First-principles data

| formula | space group | theory | result |
|---|---|---|---|
| PdAl4Si | I41/amd | DFT-r2SCAN | ρλ along the worst axis 21.8 ×10⁻¹⁶ Ω m² |
| Au$_{5}$Pd$_{5}$Y$_{2}$ | C2/m | DFT-r2SCAN | ρλ along the worst axis 35.1 ×10⁻¹⁶ Ω m² |
| Ce$_{5}$N$_{8}$Th$_{3}$ | R$\bar{3}$m | DFT-r2SCAN | ρλ along the worst axis 19.2 ×10⁻¹⁶ Ω m²; degree of transport spin polarisation -56 % |
| Co$_{2}$SnY$_{2}$ | Cmmm | DFT-r2SCAN | ρλ along the worst axis 55.8 ×10⁻¹⁶ Ω m² |
| Sc4Rh5Ga | P4/mmm | DFT-r2SCAN | ρλ along the worst axis 45.3 ×10⁻¹⁶ Ω m² |
| Ca$_{4}$In$_{2}$Zn | R$\bar{3}$m | DFT-r2SCAN | ρλ along the worst axis 32.2 ×10⁻¹⁶ Ω m²; degree of transport spin polarisation -2 % |
| ZrTiMo | Imma | DFT-r2SCAN | ρλ along the worst axis 15.8 ×10⁻¹⁶ Ω m² |
| AlCaCu | Pnma | DFT-r2SCAN | ρλ along the worst axis 29.2 ×10⁻¹⁶ Ω m² |
| AgGa$_{2}$Zn | C2/c | DFT-r2SCAN | ρλ along the worst axis 14.4 ×10⁻¹⁶ Ω m² |
| BaSrZn | P4/mmm | DFT-r2SCAN | ρλ along the worst axis 65.0 ×10⁻¹⁶ Ω m² |
| AgMg$_{4}$Zn$_{2}$ | R$\bar{3}$m | DFT-r2SCAN | ρλ along the worst axis 13.4 ×10⁻¹⁶ Ω m² |
| ordered CeSn$_{0.75}$Si$_{0.25}$ | Pm | DFT-r2SCAN | ρλ along the worst axis 223 ×10⁻¹⁶ Ω m² |
| AuBa$_{2}$Sn | P4/mmm | DFT-r2SCAN | ρλ along the worst axis 49.9 ×10⁻¹⁶ Ω m² |
| AgCoHf$_{4}$ | P4/mmm | DFT-r2SCAN | ρλ along the worst axis 107 ×10⁻¹⁶ Ω m² |
| Mg4NiGa | C2/c | DFT-r2SCAN | ρλ along the worst axis 20.7 ×10⁻¹⁶ Ω m² |
| Sc3Ir4Ga | R-3m | DFT-r2SCAN | ρλ along the worst axis 791 ×10⁻¹⁶ Ω m² |